First-principles data

a-InZnO (In:Zn = 5:1), In atom (bonded to 5 O; to 6 O without the defect; 2.34 Å from the defect) at an O vacancy holding two H (charge 0; as two H on metals; the missing O was bonded to 3 In; nearest metals In at 1.8 Å, In at 2.2 Å, In at 2.3 Å, In at 3.1 Å and In at 3.3 Å) / r²SCAN (remark: such values missed their lab check, which had only other elements; a learned potential made the glass; includes a lasting rearrangement of the glass) / ¹¹⁵In NQCC (C_Q) -100 MHz / asymmetry parameter η of the electric field gradient tensor 0.88
amorphous In-Ga oxide (In:Ga = 1:2), O atom (bonded to 1 In and 2 Ga at 1.90 to 2.09 Å), defect-free, quenched sample 8 / r²SCAN (remark: such values missed their lab check; a learned potential made the glass) / NQCC C_Q for ¹⁷O 4.93 MHz / asymmetry parameter η of the electric field gradient tensor 0.42
α-quartz SiO2(0001) with 9.7 geminal silanols per nm², band of the bend of OH bonded to Hf and Si (one mode per cell) at the reacting site after the step O-H* + HfCl4 → O-HfCl3* + HCl, 1.4 nm² cell / rev-vdW-DF2 (remark: not checked against measurements; the product may have lower forms) / infrared intensity per cell for polarization perpendicular to the surface 43 km/mol
GaN (space group P63mc) doped with 2.7×10²¹ cm⁻³ Sn (6.25% of the N sublattice), periodic array of neutral dopants, at the undoped r2SCAN lattice, no spin-orbit coupling / HSE06 on r2SCAN geometries (remark: not checked against measurements) / theoretical band gap of the pristine host 3.199 eV / theoretical Eg(doped) − Eg(undoped), taken between host-like band edges 0.036 eV
HfC (Fm-3m), in shear on (111) along [11-2], other stresses relaxed / r²SCAN / strain perpendicular to the slip plane at a shear strain of 1.4% 0.0 % / strain perpendicular to the slip plane at a shear strain of 3.5% 0.1 % / strain perpendicular to the slip plane at a shear strain of 7% 0.4 % / strain perpendicular to the slip plane at a shear strain of 10.5% 0.9 % / strain perpendicular to the slip plane at a shear strain of 14% 1.5 % / strain perpendicular to the slip plane at a shear strain of 17.5% 2.3 %
amorphous Al2O3 on amorphous InGaZnO4, O atom (bonded to 3 Al at 1.81 to 1.88 Å; 4.8 Å into the amorphous Al2O3 from the interface) in a stack / r2SCAN ΔSCF on HSE06 geometries (remark: atoms' shifts narrowly missed their lab check; one small model of the interface) / EB − ⟨EB⟩ for O 1s (average taken inside the amorphous Al2O3) -0.48 eV
W at the coincidence interface of Cu(111) with Ta-terminated WC-type TaN(0001), substituting for Cu 1.1 Å from the interface plane, one solute atom per 0.66 nm², matched at 4:3 surface cells, rotated by 30°, TaN strained by -0.6% and -0.6% / r²SCAN (remark: not checked against measurements; an idealized interface, with no sites tried inside the TaN) / E_seg relative to a substitutional site in bulk Cu (negative if bound) -0.71 eV
substitutional gadolinium at the Zr site in the 180° polarization domain wall lying on (010) in Pca2_1 ZrO2, with the tetragonal pattern kept and the polar layers in register, charge -1, defect at (0, 0, 0) of the non-polar parent's cell, one defect per 54 Å² of wall, wall moving with oxygen staying in its cation tetrahedron / LDA on r2SCAN+rVV10 geometries (remark: not checked against measurements; the wall slides freely from some places; uncorrected for its images' field, which can attract the wall; may be far too low, as this method favours a form midway through the step) / migration barrier for the domain-wall step through the defect, easier direction 0.028 eV / Eb (wall step through the defect, harder direction) 0.193 eV
reaction Ru(hfac)2(CO)2* → Ru(hfac)(CO)2* + hfac* on Ru(0001), hfac: hexafluoroacetylacetonate / harmonic transition-state theory on optB88-vdW//rev-vdW-DF2 (remark: the same calculation in rev-vdW-DF2 missed its lab check on barriers; the saddle is mainly another motion than the bond's breaking) / log10(kf/s⁻¹) at 200 °C 1.4 / log10(kf/s⁻¹) at 300 °C 3.6 / log10(kf/s⁻¹) at 400 °C 5.2 / log10 of the reverse rate constant in s⁻¹ at 300 °C, per site at unit coverages -10.0 / log10 of the reactive sticking coefficient at 300 °C 0.0
InGaZnO4 (P2/m), Si on Ga's site next to a vacancy of In, with its cations ordered, on the In site with 6 O neighbours at a mean 2.19 Å, net spin 2 μB at charge 0 and 1 μB at charge -1 / DD-r2SCAN (remark: one charge is never the lowest (negative U); the same atoms are lower as another defect; from an extrapolated curve; such barriers missed their lab check, and real ones can be far lower) / classical barrier for electron capture at charge state 0 (configuration-coordinate diagram) 0.22 eV / classical hole capture barrier at charge -1 from the configuration coordinate diagram 0.07 eV
Sb-for-Ta substitution in amorphous TaC, mean over sites / RPBE on r2SCAN geometries (remark: not checked against measurements; a learned potential made the glass; sites were chosen for an easy hop of the host's atom) / solute–vacancy binding energy for an adjacent Ta vacancy (positive = attraction) 0.69 eV
zinc-blende AlAs (F-43m), Cr atom occupying an Al lattice site (CrAl), in its lowest form at each charge / r²SCAN (remark: not checked against measurements) / acceptor ionization energy (-/0) 1.06 eV / ∂(ε(0/-1) − E_VBM)/∂P 18 meV/GPa / pressure coefficient of EC − ε(0/-1) -38 meV/GPa
free-standing Hf0.5Zr0.5O2 slab (parent phase: tetragonal P42/nmc, orientation: (101), cation layers: 2), indexed on a 3.6 × 3.6 × 5.2 Å cell, Hf and Zr in alternate planes, with 4 H2O taken up on each face per 45 Å² cell / HSE06 on r2SCAN+rVV10 geometries (remark: not checked against measurements; it may have no barrier to the lower form; only metastable) / relative energy (references: bulk monoclinic P21/c and free H2O, 0 K) -28.6 meV per cation
tetragonal BaTiO3 (P4mm), Ag on Ba's site, with the pure elements as reservoirs / HSE06 (remark: the perfect host is probably unstable at 0 K; not checked against measurements) / midgap formation energy 6.72 eV / favoured charge state with the Fermi energy at the middle of the band gap -1 e / formation energy at the VBM for charge state +1 6.58 eV / formation energy at the VBM for charge state -1 8.39 eV
Si2CN4 (Aea2), Be atom occupying a Si lattice site (BeSi), with chemical potentials relative to the elements of -2.6 eV for Be and -2.98 eV for Si / r2SCAN with HSE06 band edges (remark: the host itself is unstable; the chemical potentials are unsure; not checked against measurements) / formation energy at the VBM for charge state -2 7.03 eV / midgap formation energy 1.26 eV
amorphous In-Ga-Zn oxide (In:Ga:Zn = 1:3:6), Zn atom (bonded to 4 O; 3.19 Å from the defect) at interstitial H (charge +1; as a hydroxyl; nearest metals Ga at 2.4 Å, Ga at 2.5 Å, Zn at 2.6 Å, Zn at 2.7 Å and Ga at 2.9 Å) / r²SCAN (remark: not checked against measurements; a learned potential made the glass; without the cell's charged background, about 0.2 eV higher per unit of positive charge; with the core hole its sign may differ) / initial-state chemical shift of the Zn 1s binding energy from its mean in the defect-free film -0.05 eV / Zn 1s binding energy shift in the initial-state approximation, relative to the same atom without the defect 0.18 eV
amorphous In-Ga-Zn-O (In:Ga:Zn = 3:1:1), O atom (bonded to 3 In at 2.08 to 2.18 Å), defect-free, quenched sample 7 / r²SCAN (remark: such values missed their lab check; a learned potential made the glass) / NQCC C_Q for ¹⁷O 4.67 MHz / asymmetry parameter η of the electric field gradient tensor 0.63
substrate-free 1L 2H-MoS2 containing an intralayer Re interstitial / rev-vdW-DF2 / preferred charge state when the Fermi level lies at the middle of the band gap 0.00 e
C-type Y2O3, Al atom occupying an Y lattice site (AlY), charge -1, spin 1/2, on the Y site with 6 O at a mean 2.28 Å, about C1 symmetry, nucleus: Y with 6 O at 2.22 to 2.47 Å, with the most spin / r2SCAN on HSE06 geometries / Voronoi atomic spin population ρ 0.204 electrons
pristine (0001) facet of β-phase Si3N4, C atom (bonded to O and 2 C, and to N of the surface; one of 2 alike) of intact adsorbed hexafluoroacetylacetone (enol), coverage 0.67 per nm² / r2SCAN ΔSCF on r2SCAN+rVV10 geometries (remark: not checked against measurements; the surface is metastable, as it has a lower form; at best metastable, as a reacted form is lower) / core-level C 1s binding-energy shift (relative to C bonded to O and 2 C in gaseous Hhfac, a mean over 2 such atoms) -0.35 eV / initial-state part of the C 1s shift (relative to C bonded to O and 2 C in gaseous Hhfac, a mean over 2 such atoms) 1.06 eV / final-state (screening) part of the C 1s shift (relative to C bonded to O and 2 C in gaseous Hhfac, a mean over 2 such atoms) -1.41 eV
Si-Si bond-breaking attack of HF2⁻(aq) on the Si(SiH3)F2-SiH3 cluster model of silicon, 4 further explicit waters, etchant at 1 mol/L, associative path / ωB97M-V/SMD//B3LYP-D4 (remark: this method missed its lab check; the change with temperature is unreliable) / overall free-energy barrier ΔG‡ (80 °C, largest climb from the reactants or any earlier minimum) 59.8 kJ/mol / per-bond log10 TST rate (rate in s⁻¹) for 1 M etchant at T = 80 °C 4.0
slab of Ge(111) whose top-layer atoms are each capped with one H, etch step (*Ge)SiH2Cl + H2O(g) → *GeH + SiH2Cl(OH)(g) (H2O breaking the last Si-Ge back bond), 1.25 nm² cell / r2SCAN+rVV10 (remark: its k-points omit Γ, so the gap may be too wide) / lowest unoccupied eigenvalue of the reacted slab, referenced to the vacuum level, with no gas-phase products present -3.20 eV
isolated slab with 6 metal-atom layers built from bulk ferroelectric Pca21 HfO2 in the (001) orientation, polar axis c, 1×2 cell, with 2 × (OH⁻ added on the positive face and H⁺ added on the negative face), doped with 1 Ca for Hf and 1 O vacancy per 52 Å² cell, dopants in the outermost cation layer at the polarization's negative face / r2SCAN+rVV10 (remark: not checked against measurements) / mean doping-induced bond-vector change in cation layer 1 from the positive polar face 0.00 Å / mean doping-induced bond-vector change in cation layer 2 from the positive polar face 0.01 Å / mean doping-induced bond-vector change in cation layer 3 from the positive polar face 0.02 Å / mean doping-induced bond-vector change in cation layer 4 from the positive polar face 0.06 Å / mean doping-induced bond-vector change in cation layer 5 from the positive polar face 0.28 Å / mean doping-induced bond-vector change in cation layer 6 from the positive polar face 0.65 Å
amorphous In2O3, In atom (neighbours O at 2.08, 2.14, 2.26, 2.29 and 2.32 Å; H at 1.85 Å; nearest metal In at 3.04 Å; 1.85 Å from the defect) at an O vacancy holding one H (charge -1; as H on metal; the missing O was bonded to 4 In; nearest metals In at 1.9 Å, In at 2.2 Å, In at 2.4 Å, In at 2.4 Å and In at 3.4 Å) / HSE06 on r2SCAN geometries (remark: such values missed their lab check, which had only other elements; a learned potential made the glass; it may ionize in a larger cell; metals trap two of the electrons, and in HSE06 such forms are almost never as stable as charge +1; includes a lasting rearrangement of the glass) / ¹¹⁵In NQCC (C_Q) -290 MHz / asymmetry parameter η of the electric field gradient tensor 0.56
BAs (F-43m) with Te on 1.56% of the As sites (5.7×10²⁰ cm⁻³), periodic array of neutral dopants, at the undoped r2SCAN lattice / r²SCAN (remark: the same calculation in HSE06 missed its lab check) / SOC-induced change in the optical effective mass (undoped host, rigid-band approximation, same electron concentration) 0.0 %
reactant complex of the gas-phase abstraction Mo(PhEt)2 + CH3 → Mo(cyclo[C(CH2CH2)CHCHCHCHCH])(PhEt) + CH4, doublet; PhEt: ethylbenzene / ωB97X-D3(BJ) / length of the C–H bond that is cleaved in the reaction 1.10 Å / Mayer bond order of the reaction's scissile C–H bond 0.97 / d(C–H) for the bond formed by the reaction 8.10 Å / carbon-hydrogen bond order from Mayer analysis for the bond that the reaction forms 0.00
NiSi (Pnma), free-standing 1.11 nm thick (001) film, 16 atomic layers, both faces Si-terminated and cut 0.59 Å above the next Ni layer, with 5.9 Cl atoms/nm² adsorbed in an ordered layer on the top face / r²SCAN / adsorbate height h_Cl measured from the film's topmost atom 2.03 Å / d_min(Cl_ads–Si) 2.06 Å
MoOCl4* dissociation to MoCl4* + O* on Zn/Mo(110) with 14.3 Zn atoms/nm², 1.12 nm² cell / optB88-vdW//rev-vdW-DF2 (remark: the same calculation in rev-vdW-DF2 missed its lab check on clean surfaces' barriers; only an estimate, as no saddle converged; it binds differently on the clean surface) / TS energy shift, covered minus clean surface, gas-referenced 4.82 eV
CH3C(C)NC on Al/Co-terminated CoAl(110) with 2.2 preadsorbed I atoms/nm², 0.91 nm² cell / rev-vdW-DF2 (remark: this method missed its lab check on clean surfaces; the program warned about an electronic state) / adsorption energy penalty vs. the clean surface (positive = weaker binding) -0.06 eV
bare (111)-oriented Ir, gain peak (mostly the C-C stretch of CH bonded to two C and Ru) in the infrared difference spectrum (after less before, reacting groups only, field normal to the surface, 20 cm-1 line width) of the step RuCp2 → Ru(C5H5)* + C5H5*, 1.0 nm² cell / r2SCAN+rVV10 (remark: such values missed their lab check in r2SCAN+rVV10; the product may have lower forms) / ω_harm 1128 1/cm
reaction Ni(Me-amd)2(g) → Ni(s) + 2 CH3CHNCH3(g) + 2 HCN(g) + H2(g), Me-amd: N,N'-dimethylacetamidinate / r2SCAN+rVV10//rev-vdW-DF2 (remark: this method missed its lab check, putting depositions too far uphill) / ΔE_rxn (electronic) 3.29 eV / ΔrG at 200 °C, pi = 1 bar for every gas -0.03 eV / ΔrG at 300 °C, pi = 1 bar for every gas -0.63 eV / ΔrG at 400 °C, pi = 1 bar for every gas -1.22 eV
a-GaZnO (Ga:Zn = 1:5), H atom (neighbours Zn at 1.63 Å (which has 3 O), Zn at 1.68 Å (3 O); nearest O at 2.56 and 2.61 Å) at an O vacancy holding two H (charge 0; as two H on metals; the missing O was bonded to 1 Ga and 3 Zn; nearest metals Ga at 1.6 Å, Zn at 2.1 Å, Zn at 2.2 Å, Zn at 3.0 Å and Zn at 3.5 Å) / r²SCAN (remark: such values missed their lab check, which had only other elements; a learned potential made the glass; includes a lasting rearrangement of the glass) / ²H quadrupolar coupling constant (C_Q) 0.052 MHz / asymmetry parameter η of the electric field gradient tensor 0.73